DFT results

DFT-PBEsol run on Co5Pt4, (110) film, about 11 Å thick ({100} on the underlying cubic axes), with Ni for the outermost Co finished: D(E) averaged from about 0.2 eV below to about 0.2 eV above EF = 1.139 states/eV per atom, spin polarization near the Fermi level = -56.55 %, largest local magnetic moment (spin contribution) = 1.920 μ_B